Calculated properties

bare Si(100) p(2×2) surface with tilted dimers, surface Si atom (bonded to H and 3 Si; 0.2 Å below the adsorbate-free surface's top heavy atom) beside reacted HCOOH (split into CHO2 (on Si) and H (on Si)), coverage 0.85 per nm²
functional: PBEsol ΔSCF on r2SCAN+rVV10 geometries
remark: other products may be lower
Si 2p3/2 BE (vs. E_vac of the adsorbate-free surface, one-point calibration to experiment): 104.60 eV
ΔBE(Si 2p3/2) vs. the substrate peak: 0.26 eV

α-cristobalite SiO2(101) surface with 4.9 single silanol groups per nm², Si atom (in Cl4Si2; bonded to 3 Cl and Si) of the adsorbed product of the step O-Si(SiCl3)Cl2* + H → O-Si(SiCl3)Cl* + HCl (earlier: Si2Cl6 binds at O-H and loses Cl as HCl; SiCl3 = trichlorosilyl), coverage 0.61 per nm²
functional: r2SCAN ΔSCF on r2SCAN+rVV10 geometries
remark: its lab check passed, but had no case like this; the product may have lower forms
Si 2p3/2 BE (vs. E_vac of the adsorbate-free surface, one-point calibration to experiment): 108.38 eV
ΔBE(Si 2p3/2) vs. the substrate peak: -0.27 eV
initial-state term of ΔEB(Si 2p3/2) relative to the substrate line: 0.67 eV
final-state contribution to the Si 2p3/2 core-level shift relative to the substrate peak: -0.94 eV